DFT results

r2SCAN-L run on rhombohedral Ga₄Al₂N₃AsP₂ [No. 146] finished: electronic DOS in a window of about ±0.4 eV centered on the Fermi energy = 0.074 states/eV per atom
HSE06 hybrid DFT run on FeP4, (110) film, about 9 Å thick, with Sb for the outermost P finished: computed energy band gap = 1.35 eV
r2SCAN+SOC run on orthorhombic La₃Pd [No. 63], neutral V_La (15-fold site), 24-atom cell, Pd-rich (remark: doubtful: it includes the strain energy of another functional's geometry) finished: formation energy = 1.47 eV
SCAN+rVV10 run on triclinic K₂In₂IBr₅ [No. 1] (remark: doubtful: it includes the strain energy of another functional's geometry) finished: formation energy = -1.41 eV atom⁻¹
r2SCAN+SOC run on trigonal MgPbSnS₃ [No. 156], neutral V_Mg, 24-atom cell, from the pure elements finished: formation energy = 2.45 eV
TASK run on cubic Sr₂OsH₆ [No. 225], (1 1 0) face, 8.0 Å film finished: E_vac − E_CBM = 0.49 eV
HSE06 hybrid DFT run on YRh4B4 [P42/nmc], S substituting for B, 1 in 16 finished: ΔE_sub = 0.74 eV
GGA-PBEsol run on triclinic CsLaTeS [No. 1] finished: cell volume per atom = 36.7 A^3/atom
GGA-PBEsol run on trigonal Cu₂Al₃ [No. 164], (112̄0) face, 6.1 Å film (remark: doubtful) finished: electronic DOS in a window of about ±0.2 eV centered on the Fermi energy = 0.250 states/eV per atom
DFT-LDA run on tetragonal Th₂NSbO [No. 119] finished: orientationally averaged effective hole mass (harmonic average) = 0.279 m0
HSE12 run on orthorhombic Cr₄Ni [No. 69], (0 1 0) face, 3.9 Å film (remark: doubtful: it includes the strain energy of another functional's geometry) finished: specific surface energy = 3.20 J/m2
HSE12 run on monoclinic Ti₈ZnSb₂ [No. 12], (1 1 0) face, 7.8 Å film (remark: doubtful: it includes the strain energy of another functional's geometry) finished: specific surface energy = 1.86 J/m2
vdW-DF-cx run on AgBC4N4 [P-43m], P substituting for N, 1 in 16 (remark: doubtful: it includes the strain energy of another functional's geometry) finished: ΔE_sub = 1.89 eV
HSE06 hybrid DFT run on monoclinic MgBe₂Se₃ [No. 9], (0 1 0) face, 17.3 Å film finished: average nearest-neighbour interatomic distance = 2.261 Å, slab thickness d between the centres of the outermost atoms = 15.64 Å, minimum distance between any two atoms = 2.133 Å
r2SCAN+D3(BJ)-ATM run on orthorhombic Mo₃VS₆Se₂ [No. 44], As_Se, 1 in 4 finished: ΔE_sub = 1.66 eV
r2SCAN meta-GGA run on monoclinic BaPdO₃ [No. 12] (remark: doubtful) finished: conduction-band effective mass = 1.16 m0
HISS run on NiCu4 [I4/mmm], (101) surface, 7.4 Å film (remark: doubtful: it includes the strain energy of another functional's geometry) finished: specific surface energy = 1.74 J/m2
GGA-PBEsol run on L12 CrPt3 [Pm-3m], (111) surface, 4.5 Å film finished: specific surface energy = 2.07 J/m2
LDA+SOC run on cubic La₄PoTe₃ [No. 221], neutral V_La (next to 2 Po and 4 Te), 32-atom cell, from the pure elements (remark: doubtful: it includes the strain energy of another functional's geometry) finished: formation energy = 1.66 eV
HSE06 hybrid DFT run on Ru2RhCoAl4 [R3m] finished: electronic DOS in a window of about ±0.2 eV centered on the Fermi energy = 0.210 states/eV per atom
GGA-PBEsol run on L12 TiCo₃ finished: electronic DOS in a window of about ±0.4 eV centered on the Fermi energy = 1.163 states/eV per atom, spin polarisation near the Fermi level = -55.44 %, largest local magnetic moment (spin contribution) = 1.081 μB
HSE06 hybrid DFT run on Y2ScIn3Se6 [C2/m], (010) surface, 6.0 Å film finished: E_vac − E_CBM = 3.12 eV
GGA-PBEsol run on rhombohedral Na₃LuCl₆ [No. 148] finished: elastic stiffness constant C13 = 17.97 GPa, elastic stiffness constant C33 = 38.10 GPa, elastic stiffness constant C44 = 12.40 GPa, Poisson's ratio (Voigt–Reuss–Hill average) = 0.309, longitudinal wave velocity of the polycrystalline aggregate = 3.486 km/s, transverse acoustic velocity v_T in polycrystalline form = 1.833 km/s
r2SCAN meta-GGA run on Mn2CoO6, sheet finished: largest local magnetic moment (spin contribution) = 2.688 μB
DFT-LDA run on tetragonal NbVRu₂ [No. 123], (1 1 0) face, 6.2 Å film finished: electronic DOS in a window of about ±0.2 eV centered on the Fermi energy = 1.030 states/eV per atom
GGA-PBEsol run on Ti5Nb5Si6 [Amm2], Mn substituting for Nb (next to 6 Nb, 5 Si and 4 Ti), 1 in 10 finished: electronic DOS in a window of about ±0.4 eV centered on the Fermi energy = 0.817 states/eV per atom, spin polarisation near the Fermi level = -5.09 %, total spin magnetic moment of the cell = 2.797 μB, largest local magnetic moment (spin contribution) = 2.552 μB
r2SCAN meta-GGA run on monoclinic Hg₂Zn₅S₄Se₃ [No. 8], neutral V_Hg (next to 1 S and 3 Se), 42-atom cell finished: computed largest eigenvalue gap in the neighborhood of the Fermi level = 0.748 eV, computed E_gap (HOMO-LUMO) = 0.000 eV
MS0 run on HgGaSbTe [R3m], (11-20) surface, 4.4 Å film finished: E_vac − E_CBM = 3.91 eV
r2SCAN meta-GGA run on Ti7CN6 [C2/m] finished: cell length a = 9.957 Å, cell length b = 3.001 Å, cell parameter along the c axis = 9.008 Å
PBEsol+DMFT run on Ti2TaMoCo8 [Pmm2] finished: largest persistent d-electron local moment in the paramagnet = 0.342 μB, largest instantaneous d-electron local moment = 1.819 μB
r2SCAN meta-GGA run on rutile SnO2 [P42/mnm], (101) surface, 5.3 Å film finished: ionization energy = 7.58 eV [experiment: SnO2 (P42/mnm): ionisation energy 7.9 eV]
r2SCAN+SOC run on tetragonal Zr₄CuAs [No. 124], (1 0 1) face, 4.1 Å film (remark: doubtful: it includes the strain energy of another functional's geometry) finished: specific surface energy = 1.63 J/m2